Calculated properties

Mn_Ga–Li_Ga in wurtzite GaN (charge 0, spin 1, about Cs symmetry, nucleus: Ga with 4 N at 1.93 to 2.02 Å, 3.19 Å from the atom with the most spin) was studied in r2SCAN on HSE06 geometries (remark: the isotropic part lacks core polarization; in a test radical the isotropic part was over 25% off the all-electron value), where its isotropic ⁶⁹Ga hyperfine coupling a equals 25.8 MHz and its axial ⁶⁹Ga hyperfine coupling b (A∥ = a + 2b) equals 1.46 MHz.